First-principles data

[r²SCAN] monoclinic CdZn2STe2 (space group Cm), neutral S vacancy (VS), 36-atom simulation cell, with respect to the elemental phases: energy of formation = 3.24 eV
[LDA] cubic NiSi2 (space group Fm-3m): electronic DOS in a window of about ±0.2 eV centered on the Fermi energy = 0.293 states/eV per atom, average Fermi velocity = 6.700 10⁵ m/s
[PW91] rhombohedral ordered GaP0.2As0.4Sb0.4(11-20) (space group R3m), t_film = 8.2 Å: calculated energy band gap = 0.79 eV
[vdW-DF-cx] monoclinic ordered HfSi0.5Ge0.5Te4 (space group Cm) (remark: doubtful: it includes the strain energy of another functional's geometry): formation energy from the elements = -0.45 eV/atom
[GGA-PBEsol] phenacite-type Ge3N4(0001), t_film = 4.6 Å: IP = 6.14 eV
[GGA-PBEsol] orthorhombic ordered WGe0.5Si1.5 (space group Amm2): electronic DOS in a window of about ±0.4 eV centered on the Fermi energy = 0.172 states/eV per atom
[MACE-MPA-0 (machine-learned potential)] cubic PaSO (space group F-43m): highest Gamma-point phonon wavenumber of the calculated cell = 362.0 cm⁻¹
[PBE+D3(BJ)] monoclinic VSnSe4 (space group P2/m): electronic DOS in a window of about ±0.2 eV centered on the Fermi energy = 0.557 states/eV per atom, near-E_F spin polarization = 46.52 %, largest atomic spin magnetic moment = 0.909 Bohr magnetons
[r²SCAN] monoclinic AlPSe4 (space group C2), neutral Se antisite on the P site (SeP), 36 atoms per supercell: net spin magnetic moment per cell = 1 Bohr magnetons, largest atomic spin magnetic moment = 0.138 Bohr magnetons
[r2SCAN+SOC] ordered Ta0.5Nb0.5WS4, I substituting for S (IS) (next to 1 Nb, 1 Ta and 1 W) in a sheet, 1 of 24 replaced (remark: doubtful): WF = 5.62 eV
[GGA-PBE] tetragonal MoGeSi(110) (space group I4mm), t_film = 7.0 Å: electronic DOS in a window of about ±0.2 eV centered on the Fermi energy = 0.734 states/eV per atom
[r2SCAN+D3(BJ)] monoclinic NbW2S6 (space group Cm), two-dimensional structure, thickness 1 layer: formation energy from the elements = -1.00 eV/atom
[GGA-PBE] monoclinic GaBAl4N6 (space group Cm): average volume per atom = 10.0 A^3/atom
[r2SCAN+rVV10] monoclinic ZrSi2N4 (space group Pm), O substituting for N (ON) (site 3 of 8), 12.5% O doping (remark: doubtful): net spin magnetic moment per cell = 0.250 Bohr magnetons, largest atomic spin magnetic moment = 0.040 Bohr magnetons
[PET-OMat-S (machine-learned potential)] tetragonal HfCoNiSi2(100) (space group I-4m2), t_film = 7.4 Å: surface energy per unit area = 2.17 J/m2
[GGA-PBEsol] tetragonal Li4CaN2 (space group I4_1/amd): unit-cell parameter a = 3.738 angstrom, c = 25.31 angstrom
[LDA] cubic Mo (space group Im-3m): unit-cell parameter a = 3.106 angstrom, volumetric mass density = 10.63 g/cm3, average nearest-neighbour interatomic distance = 2.690 angstrom, average distance from Mo to its 8 nearest neighbors = 2.690 angstrom [measured: a = 3.147 Å (bcc, powder, 298 K, filings annealed 1000 C for 3 h), density 10.22 g/cm³ (at STP)]
[SevenNet-0 (machine-learned potential)] LaAg2 (space group Imma), (110) surface, 10.0 Å film: surface energy per unit area = 0.81 J/m2
[GGA-PBEsol] 2H-ZnSe(10-10), t_film = 6.9 Å: conduction band minimum below the vacuum level = 3.83 eV [measured: ZnSe (F-43m): electron affinity 4.09 eV (300 K)]
[vdW-DF-cx] hexagonal Hf3Sb2S3(10-10) (space group P-62m), t_film = 18.7 Å (remark: doubtful: it includes the strain energy of another functional's geometry): surface energy per unit area = 1.40 J/m2
[LDA] 2H delafossite CuInO2(11-20), t_film = 8.3 Å: calculated smallest direct gap = 0.205 eV
[GGA-PBE] monoclinic ordered Ga0.5Al0.5P0.75As0.25(010) (space group Cm), t_film = 3.9 Å: IP = 5.71 eV
[RPBE] Ba2Mg (space group I4/mcm), neutral Mg vacancy, 24-atom cell: electronic DOS in a window of about ±0.4 eV centered on the Fermi energy = 1.278 states/eV per atom
[LDA] orthorhombic Ta2W(100) (space group Fmmm), t_film = 9.7 Å: calculated energy band gap = 0.00 eV